Simulation summary

formula & case & theory & remark & Ea for the wall step through the defect, easier direction [eV] & activation energy for the domain wall to step through the defect (harder direction) [eV] \\
\hline
La in place of Zr at the 180° domain wall on (010) in polar orthorhombic (Pca21) ZrO2 & with the tetragonal pattern kept and the polar layers in register, charge -1, defect at (0, 0, 0) of the non-polar parent's cell, one defect per 54 Å² of wall, wall moving with oxygen staying in its cation tetrahedron & LDA on r2SCAN+rVV10 geometries & not checked against measurements; the wall slides freely from some places; uncorrected for its images' field, which can attract the wall; may be far too low, as this method favours a form midway through the step & 0.230 & 0.283 \\